First-principles data

PtSn2HfS8 [P3m1], biaxial ε∥ = +1.2%, (0001) plane / B1WC / E_onset (α = 10 μm⁻¹): 2.495 eV / optical reflectance for 589 nm light: 28.89 % / n at 589 nm: 3.324 / absorption index k at 589 nm: 0.009 / n at 193 nm: 2.713 / absorption index k at 193 nm: 1.852
Ag5Ni4 [I4/mmm] / PET-OMat-S (machine-learned potential) / lowest zone-centre optic mode frequency (negative when imaginary): 46.15 1/cm
Sn2TiS4Se2 [C2/m] / TASK / computed smallest direct gap: 0.847 eV
AuTi5 [P4/mmm] / DFT-HSE06 / enthalpy of formation: -0.12 eV per atom